Computed values

| Compound | Symmetry | Case | Functional | Result |
|---|---|---|---|---|
| InGaB2N4 | P-42m | - | SevenNet-l3i5+D3(BJ) (machine-learned potential) | bulk modulus 211 GPa |
| Heusler Au2InTm | - | - | PBEsol | density of states within about 0.2 eV of the Fermi level 2.531 states/eV per atom; mean Fermi velocity 1.666 10⁵ m/s; spin polarisation near the Fermi level -82.32 %; shear modulus (Hill average) 22.29 GPa; Young's modulus (Hill average) 61.86 GPa; elastic constant C11 109.5 GPa |
| HgIn | R-3m | -0.75% biaxial strain in the (0001) plane | PBE | density of states within about 0.2 eV of the Fermi level 0.442 states/eV per atom; mean Fermi velocity 12.01 10⁵ m/s; mean in-plane stress, positive in tension -0.254 GPa |
| tetragonal Cu4O4V | No. 82 | - | PET-OMat-S (machine-learned potential) | elastic constant C44 40.33 GPa; Poisson's ratio (Hill average) 0.396; longitudinal speed of sound in a polycrystal 4.844 km/s; transverse speed of sound in a polycrystal 2.009 km/s; elastic Debye temperature 298.4 K |